Computed values

monoclinic B4N3P [Cm], Si_N center (site 2 of 3), substitution level 1/15 / PBE (remark: doubtful: it includes the strain energy of another functional's geometry) / substitution energy E_sub: 6.54 eV
rhombohedral CoNiSi4 [R-3m] / PBE / N(E) within ~0.2 eV of EF: 0.174 states/eV per atom
orthorhombic Cd3CoS4 [Amm2] / optB88-vdW / maximum spin magnetic moment on a single atom: 2.412 Bohr magnetons
orthorhombic Ga3As2Sb [Imm2] / PBEsol / average volume per atom: 24.5 Å^3/atom
Bi3Se4, S_Se center (3-fold site) in a sheet, substitution level 1/16 / PBE / N(E) within ~0.4 eV of EF: 0.325 states/eV per atom
HfFeGe [P31m] / r2SCAN / N(E) within ~0.4 eV of EF: 0.595 states/eV per atom
orthorhombic BiSbS2I2 [Pmn2_1], sheet, number of layers: 1 / PBE+D3(BJ) / ⟨dNN⟩: 2.757 Å / thickness d from the bottommost to the topmost atom: 6.895 Å / cell parameter a: 4.100 Å / b: 10.32 Å
trigonal NbSi2 [P3_212] / PBEsol (remark: doubtful: the average over energy may be far from the value at the Fermi level itself, and can even change the other way) / N(E) within ~0.4 eV of EF: 0.326 states/eV per atom
orthorhombic PdSi, (100) facet, slab thickness = 11.1 Å / PBE / N(E) within ~0.2 eV of EF: 0.414 states/eV per atom
cubic MnFeNi6 [Fm-3m], Co_Ni center, substitution level 1/24 / PBEsol / N(E) within ~0.4 eV of EF: 0.877 states/eV per atom / DOS spin polarization near EF: -21.03 % / total spin moment ms of the cell: 39.8 Bohr magnetons / maximum spin magnetic moment on a single atom: 3.055 Bohr magnetons
alpha-Ti, (11-20) facet, slab thickness = 4.4 Å / PBEsol / work function: 2.63 eV; vs experiment: Ti (P63/mmc): work function = 4.3 eV
CdZnSeTe [R3m], (11-20) surface, 8.8 Å film / HSE06@PBE / conduction band minimum below the vacuum level: 3.85 eV
hexagonal Sr2Ag2AsPb [P-6m2], (11-20) facet, slab thickness = 4.7 Å / PBE / work function: 3.61 eV
cubic AlAs, (110) facet, slab thickness = 10.0 Å / HSE06@PBE / calculated energy band gap: 1.37 eV; vs experiment: bulk AlAs (cubic, F-43m): band gap = 2.16 eV (indirect)
fcc Cu, (001) facet, slab thickness = 3.6 Å / PBEsol / calculated energy band gap: 0.00 eV; vs experiment: bulk Cu (Fm-3m): band gap = 0 eV (a metal, no gap)
trigonal MoP [P3m1], V_P[0] center, 36 atoms per supercell / PBE / average outward displacement of the defect's nearest neighbors: 0.013 Å / largest host-atom relaxation distance: 0.054 Å
monoclinic Ti3Cr2N5 [C2/m] / PBEsol / DOS spin polarization near EF: -3.53 % / maximum spin magnetic moment on a single atom: 1.978 Bohr magnetons
hexagonal TaMoS4 [P-6m2] / PBE+D3(BJ) / N(E) within ~0.4 eV of EF: 0.327 states/eV per atom
GeP [C2/m], sheet, 2 layers / PET-OMAD-S+D3(BJ) (machine-learned potential) / cleaving energy: 0.87 J m⁻²
MoTaS2Se2 [P-6m2], Cl substituting for S, 1 in 8 / PBE+D3(BJ) / cell parameter a: 3.284 Å / cell parameter along the c axis: 12.41 Å / average distance from the dopant site to its 3 nearest neighbors: 2.561 Å / relative variation of the volume per atom: 0.472 %
Li3Cd [Fm-3m] / r2SCAN+D3(BJ) (remark: doubtful: it includes the strain energy of another functional's geometry) / formation energy from the elements: -0.17 eV atom⁻¹
GaAl5Sb6 [Cm], neutral Sb vacancy (site 6 of 6), 36-atom cell, from the pure elements / MACE-MPA-0 (machine-learned potential) / ΔEf: 3.12 eV
MoSSe, sheet / LDA / calculated largest energy gap near the Fermi level: 1.543 eV / calculated energy separation between the highest filled and lowest empty states: 1.543 eV
MoSTe, sheet / PBE / CBM effective mass: 0.67 m_e
rhombohedral CsLuS2 [R-3m], (11-20) facet, slab thickness = 6.0 Å / PBEsol / conduction band minimum below the vacuum level: 1.82 eV
tetragonal RuAl2 [I4/mmm], (100) facet, slab thickness = 12.5 Å / RPBE / work function: 3.91 eV
monoclinic ordered Ta0.5Nb0.5AsSb [Cm] / PBEsol / average distance d_avg from Sb to the 6 nearest atoms: 2.858 Å
Fe2CoNi [P4/mmm], (110) surface, 8.2 Å film / PBE / ⟨dNN⟩: 2.410 Å / z_max − z_min of the slab's atomic positions: 6.350 Å / minimum interatomic distance: 2.382 Å
orthorhombic ordered Ba2MgInSi0.5Ge1.5 [Fmm2] / PBEsol / formation energy from the elements: -0.45 eV atom⁻¹
ε-Ti2N [P4_2/mnm], (100) facet, slab thickness = 12.4 Å / RPBE (remark: doubtful: it includes the strain energy of another functional's geometry) / surface energy: 2.52 J m⁻²
rhombohedral AgLiCl2 [R-3m], (10-10) facet, slab thickness = 5.4 Å / r2SCAN / ionisation energy: 6.25 eV
trigonal MgZn2S3 [P3m1], Ga_Zn center (site 1 of 2), +1% (0001) biaxial strain ({111} of the parent cubic lattice), 1 out of 8 replaced / LDA / cell parameter a: 3.838 Å / cell parameter along the c axis: 9.374 Å / relative variation of the volume per atom: 0.736 %